Simulation summary

compound	symmetry	case	method	result	expt.
Heusler Co2NbAl	Fm-3m	-	DFT-r2SCAN	cell volume per atom 13.1 A^3/atom	-
ZrTi2O(021) slab	Cmmm	-	RPBE	H adsorption energy (RPBE) -1.04 eV; adsorption energy of OH calculated with the RPBE functional -2.119 eV; RPBE-calculated ΔE_ads(H) − ΔE_ads(OH) 1.07 eV	-
Ca3SnSe4	Pm-3m	-	r2SCAN+rVV10	net magnetic moment μ 0.00 Bohr magnetons per atom	-
RbBi4Se7	C2/m	neutral Se vacancy, under selenium-rich conditions	r2SCAN+rVV10	energy of formation 0.68 eV	-
Sr2CdAs2	Cmc21	-	DFT-r2SCAN	D_calc 5.01 g/cm3; decomposition energy ΔEd (compound minus competing phases) -77 meV/atom; cohesive energy per atom 3.23 eV atom⁻¹	-
Zr3Si2	P4/mbm	dilute solid solution of gold	DFT-r2SCAN	Au solution energy E_sol -0.40 eV; enthalpy of dissolution per Au atom at saturation 0.48 eV; V(cell with one Au solute) − V(pristine cell) 6.6 Å³	-
MnF2	Fm-3m	-	DFT-r2SCAN	E_f -2.86 eV atom⁻¹	MnF2 (P42/mnm): formation enthalpy -190 kcal/mol (298 K)
ilmenite FeTiO3(10-17) slab	-	-	DFT-r2SCAN	surface energy 0.88 J/m2	-